{"compound": "reconstructed bare β-Si3N4(0001) after substitution of Br for N (2.0 N sites per nm², 3 Br per site)", "system": "lateral cell area of 1.50 nm²", "method": "r2SCAN+rVV10", "remark": "a rebuilt layer, which a real surface needn't reach", "number of broken back bonds in the cell": 9}
{"compound": "TiO2-ended tetragonal SrTiO3(001) after HBr adsorption at 0.8 per nm² on the bare surface", "system": "lateral cell area of 1.21 nm²", "method": "r2SCAN+rVV10", "number of broken back bonds in the cell": 0}
{"compound": "fluorinated wurtzite-phase ZnO(10-10) in a rearranged configuration with surface fluorine, at an adsorbed HF loading of 0.7/nm²", "system": "lateral cell area of 1.34 nm²", "method": "r2SCAN+rVV10", "remark": "a rebuilt layer, which a real surface needn't reach", "number of broken back bonds in the cell": 3}
{"compound": "Cl-adsorbed Ir(100) (θ = 3.4 Cl/nm², initially adsorbate-free surface)", "system": "lateral cell area of 1.18 nm²", "method": "r2SCAN+rVV10", "number of broken back bonds in the cell": 0}
{"compound": "Si(111):OH (1 ML OH on the top Si atoms) after substitution of 5.2 OH nm⁻² by Cl", "system": "lateral cell area of 1.15 nm²", "method": "r2SCAN+rVV10", "number of broken back bonds in the cell": 0}
{"compound": "reconstructed α-cristobalite SiO2(101) bearing NH2, after adsorption of 3.7 HF/nm²", "system": "lateral cell area of 1.63 nm²", "method": "r2SCAN+rVV10", "remark": "the surface is metastable, as it has a lower form", "number of broken back bonds in the cell": 0}
{"compound": "O-adsorbed Rh(111) (θ = 16.1 O/nm², initially adsorbate-free surface)", "system": "lateral cell area of 0.75 nm²", "method": "r2SCAN+rVV10", "remark": "r2SCAN+rVV10's magnetism here may be an artefact", "number of broken back bonds in the cell": 0}
{"compound": "anatase TiO2(001) with 7.0 HBr per nm² adsorbed on the clean surface", "system": "lateral cell area of 1.28 nm²", "method": "r2SCAN+rVV10", "remark": "a rebuilt layer, which a real surface needn't reach; the starting surface has a lower form", "number of broken back bonds in the cell": 3}